DFT-r2SCAN predicts that BHf4In2N(10-10) (#164) (11.5 Å film) has an average nearest-neighbor distance of 2.445 Å, a slab thickness d between the centres of the outermost atoms of 10.46 Å and a shortest interatomic contact of 2.151 Å. DFT-r2SCAN predicts that N2ScY(10-10) (#166) (5.7 Å film) has an average nearest-neighbor distance of 2.071 Å, a slab thickness d between the centres of the outermost atoms of 4.821 Å and a shortest interatomic contact of 1.963 Å. DFT-r2SCAN gives the (110) surface of ScPd5Zn4 (P4/mmm) (9.0 Å film) an average nearest-neighbor distance of 2.616 Å, a slab thickness d between the centres of the outermost atoms of 7.311 Å and a shortest interatomic contact of 2.550 Å. DFT-r2SCAN gives Pd2Sn2Y(100) (#129) (4.4 Å film) an average nearest-neighbor distance of 2.710 Å, a slab thickness d between the centres of the outermost atoms of 3.338 Å and a shortest interatomic contact of 2.661 Å. DFT-r2SCAN predicts that CaLaSi2(001) (#63) (6.6 Å film) has an average nearest-neighbor distance of 2.690 Å, a slab thickness d between the centres of the outermost atoms of 5.194 Å and a shortest interatomic contact of 2.368 Å. DFT-PBEsol predicts that Ag2Cu3In(010) (#8) (9.1 Å film) has an average nearest-neighbor distance of 2.528 Å, a slab thickness d between the centres of the outermost atoms of 8.111 Å and a shortest interatomic contact of 2.398 Å. DFT-r2SCAN predicts that Al2GaN2P(11-20) (#156) (5.0 Å film) has an average nearest-neighbor distance of 1.928 Å, a slab thickness d between the centres of the outermost atoms of 4.397 Å and a shortest interatomic contact of 1.808 Å. DFT-r2SCAN predicts that the (110) surface of PdAu3In (Cmcm) (8.0 Å film) has an average nearest-neighbor distance of 2.766 Å, a slab thickness d between the centres of the outermost atoms of 7.165 Å and a shortest interatomic contact of 2.693 Å. DFT-r2SCAN predicts that BRh6Ti2(111) (#225) (18.0 Å film) has an average nearest-neighbor distance of 2.171 Å, a slab thickness d between the centres of the outermost atoms of 15.79 Å and a shortest interatomic contact of 2.002 Å. DFT-PBEsol predicts that a (10-10)-oriented film of CuIn (about 11 Å thick, with Au for the outermost In) has an average nearest-neighbor distance of 2.572 Å, an out-of-plane distance between the outermost atoms of 8.825 Å and a minimum distance d_min from a substitution site to any atom in the rest of the slab of 2.542 Å. DFT-r2SCAN predicts that MoTa5(010) (#65) (6.9 Å film) has an average nearest-neighbor distance of 2.772 Å, a slab thickness d between the centres of the outermost atoms of 4.604 Å and a shortest interatomic contact of 2.721 Å. DFT-PBEsol gives the (100) surface of NbMn4P2 (P42/mnm) (10.0 Å film) (remark: doubtful) an average nearest-neighbor distance of 2.317 Å, a slab thickness d between the centres of the outermost atoms of 9.444 Å and a shortest interatomic contact of 2.205 Å. DFT-r2SCAN predicts that AuCuPdSn2(11-20) (#156) (8.8 Å film) has an average nearest-neighbor distance of 2.662 Å, a slab thickness d between the centres of the outermost atoms of 7.171 Å and a shortest interatomic contact of 2.560 Å. DFT-r2SCAN gives the (110) surface of WFe2Al (P4/mmm) (16.1 Å film) an average nearest-neighbor distance of 2.457 Å, a slab thickness d between the centres of the outermost atoms of 14.52 Å and a shortest interatomic contact of 2.361 Å. DFT-r2SCAN predicts that ordered Hf0.5Zr0.5Pd2In(11-20) (#187) (11.2 Å film) has an average nearest-neighbor distance of 2.704 Å, a slab thickness d between the centres of the outermost atoms of 9.469 Å and a shortest interatomic contact of 2.635 Å. DFT-r2SCAN predicts that the (110) surface of Tl2RuCl2Br4 (C2/m) (11.3 Å film) has an average nearest-neighbor distance of 2.618 Å, a slab thickness d between the centres of the outermost atoms of 8.881 Å and a shortest interatomic contact of 2.291 Å. DFT-r2SCAN gives AgPt2Te3(0001) (#164) (10.3 Å film) an average nearest-neighbor distance of 2.660 Å, a slab thickness d between the centres of the outermost atoms of 8.223 Å and a shortest interatomic contact of 2.622 Å. DFT-r2SCAN predicts that Ag2AsSe3(010) (#44) (12.0 Å film) has an average nearest-neighbor distance of 2.467 Å, a slab thickness d between the centres of the outermost atoms of 9.985 Å and a shortest interatomic contact of 2.336 Å. DFT-r2SCAN predicts that F2MnO(010) (#14) (9.8 Å film) has an average nearest-neighbor distance of 1.780 Å, a slab thickness d between the centres of the outermost atoms of 8.753 Å and a shortest interatomic contact of 1.277 Å. DFT-HSE06 gives the (001) surface of BaScAuTe3 (P21/m) (9.6 Å film) an average nearest-neighbor distance of 2.917 Å, a slab thickness d between the centres of the outermost atoms of 7.346 Å and a shortest interatomic contact of 2.749 Å. DFT-r2SCAN predicts that Pd4RhTi5(110) (#123) (8.0 Å film) has an average nearest-neighbor distance of 2.670 Å, a slab thickness d between the centres of the outermost atoms of 6.513 Å and a shortest interatomic contact of 2.559 Å. DFT-r2SCAN predicts that FeMn10Os (#1) (remark: doubtful) has an average nearest-neighbor distance of 2.394 Å. DFT-r2SCAN gives NbO(110) (#221) (9.9 Å film) an average nearest-neighbor distance of 2.021 Å, a slab thickness d between the centres of the outermost atoms of 8.575 Å and a shortest interatomic contact of 1.943 Å. DFT-r2SCAN gives Au3Pd4(010) (#71) (7.9 Å film) an average nearest-neighbor distance of 2.800 Å, a slab thickness d between the centres of the outermost atoms of 6.108 Å and a shortest interatomic contact of 2.769 Å. DFT-PBEsol gives a (110)-oriented film of CuInRhZr (about 9 Å thick, with Ag for the outermost Cu) an average nearest-neighbor distance of 2.688 Å, an out-of-plane distance between the outermost atoms of 7.186 Å and a minimum distance d_min from a substitution site to any atom in the rest of the slab of 2.778 Å. DFT-r2SCAN predicts that the (100) surface of BaAu2GaGe (P4/nmm) (4.6 Å film) has an average nearest-neighbor distance of 2.651 Å, a slab thickness d between the centres of the outermost atoms of 3.093 Å and a shortest interatomic contact of 2.457 Å. DFT-r2SCAN predicts that GeLaRu2Si(100) (#107) (8.5 Å film) has an average nearest-neighbor distance of 2.515 Å, a slab thickness d between the centres of the outermost atoms of 6.539 Å and a shortest interatomic contact of 2.316 Å. DFT-r2SCAN predicts that Mo5Ta2(10-11) (#166) (7.6 Å film) has an average nearest-neighbor distance of 2.623 Å, a slab thickness d between the centres of the outermost atoms of 6.583 Å and a shortest interatomic contact of 2.530 Å. DFT-PBEsol predicts that Ge2V(100) (#139) (6.5 Å film) has an average nearest-neighbor distance of 2.477 Å, a slab thickness d between the centres of the outermost atoms of 5.103 Å and a shortest interatomic contact of 2.430 Å. DFT-r2SCAN gives N3ScTi2(010) (#71) (4.3 Å film) an average nearest-neighbor distance of 2.077 Å, a slab thickness d between the centres of the outermost atoms of 2.332 Å and a shortest interatomic contact of 2.036 Å. DFT-PBEsol predicts that GaMn2W(110) (#225) (4.1 Å film) has an average nearest-neighbor distance of 2.429 Å, a slab thickness d between the centres of the outermost atoms of 2.720 Å and a shortest interatomic contact of 2.389 Å. DFT-r2SCAN gives NV(110) (#109) (5.6 Å film) an average nearest-neighbor distance of 1.983 Å, a slab thickness d between the centres of the outermost atoms of 4.728 Å and a shortest interatomic contact of 1.931 Å.